Task: estimate the r2SCAN result for a H interstitial (H_i) in silicon-I (charge +1, D3d symmetry).
Answer: mean bond length d_H–Si from the defect H to its 2 nearest Si atoms (64-atom host supercell, 1×1×1 k-mesh) 1.578 angstrom and net integrated spin magnetization 0 Bohr magnetons

Task: estimate the r2SCAN result for an O–H defect pair (O_C–H_i) in 4H-silicon carbide (4H polytype, charge -1, C1 symmetry).
Answer: average distance between the defect H atom and 2 neighboring Si atoms 1.626 angstrom, defect bond length d_O-Si (shortest) 1.625 angstrom and net integrated spin magnetization 0 Bohr magnetons